Calculated properties

PBE run on GaSe, sheet, under +2% of biaxial strain in its plane finished: ionization potential (IP) = 5.74 eV
r²SCAN run on K2PdAs2 (100) [Cmcm, No. 63], 13.2 Å thick finished: ionization potential (IP) = 2.60 eV